DFT results

rocksalt VC (Fm-3m, no. 225) by r2SCAN => density of states within about 0.2 eV of the Fermi level 0.546 states/eV per atom, mean Fermi velocity 4.850 10⁵ m/s